Rh2AgCu3 in P4/mmm, #123 | HSE06 | average DOS within approximately ±0.4 eV of the Fermi level: 0.477 states/eV per atom | DOS spin polarization near EF: -50.40 % | maximum spin magnetic moment on a single atom: 1.142 μB
In2PSb in P-1, neutral P-on-In antisite (next to 1 P and 4 Sb), 36-atom cell | r²SCAN | average DOS within approximately ±0.4 eV of the Fermi level: 0.265 states/eV per atom
Mo3Co3Al2 in R32, #155 | N12 | average DOS within approximately ±0.4 eV of the Fermi level: 0.932 states/eV per atom
Ti3Cu2Ga in P4/mmm, #123 | PBEsol | average DOS within approximately ±0.4 eV of the Fermi level: 1.015 states/eV per atom